Crystal	Space group	Method	Mean phonon frequency ⟨ω⟩ for K atoms [cm^-1]	Mean phonon frequency ⟨ω⟩ for Li atoms [cm^-1]	Mean phonon frequency ⟨ω⟩ for Se atoms [cm^-1]
KLiSe	P4/nmm	r2SCAN	115	307	109